crystal & symmetry & system & theory & remark & log₁₀[D(100 °C)/(m² s⁻¹)] & log₁₀[D(400 °C)/(m² s⁻¹)] & log₁₀[D(800 °C)/(m² s⁻¹)] & activation energy for diffusion from the Arrhenius slope at 400 °C [eV] & common logarithm of the diffusion frequency factor D₀ in m²/s at 400 °C \\
\hline
RhAl & Pm-3m & Ar migration by the interstitial mechanism & r²SCAN + harmonic transition-state theory & not checked against measurements; the small cell strains the interstitial, raising its energy; the small cell strains the saddle, raising its energy; a lower path may have been missed; most of the impurity would be trapped at vacancies, so a measured diffusivity would be lower & -10.3 & -8.9 & -8.2 & 0.24 & -7.0 \\